Computed values

ordered Sn0.25Si0.75 (space group P3m1) by r²SCAN+SOC (remark: doubtful: it includes the strain energy of another functional's geometry) -> enthalpy of formation 0.16 eV per atom
Ni2Si (space group I4/mmm) by r2SCAN (remark: doubtful: it includes the strain energy of another functional's geometry) -> enthalpy of formation -0.39 eV per atom; vs observed: Ni2Si (anti-PbCl2 type, low-temperature form, Pnma): formation enthalpy = -132 kJ/mol (298 K)
CoNi3Al4 (space group Im-3m) by PBEsol -> enthalpy of formation -0.65 eV per atom
SrLaBi (space group Imm2) by vdW-DF (remark: doubtful: it includes the strain energy of another functional's geometry) -> enthalpy of formation -0.70 eV per atom